crystal	method	remark	formation energy when neutral (Mo-rich, with In from solid In) [eV]	formation energy when neutral (S-rich, with In from solid In) [eV]
In_S in free-standing monolayer 2H-MoS2	rev-vdW-DF2	a lower bound, as the guest's own compounds aren't counted; not checked against measurements	1.47	2.81